DFT results

PET-MAD-S 1.6+D3(BJ) (machine-learned potential) predicts that C2Cl4N3P [Cmcm] has a minimum optical phonon frequency ω$_{min}$ at the Γ point (imaginary modes negative) of 28.84 1/cm.